formula  symmetry  theory  remark  energy of mixing from GaAlO3 and InAlO3 in the Cm structure [meV/atom]
InGaAl2O6  Cm, No. 8  PBEsol  doubtful: the cell and its end members may not have kept one structure  -17.88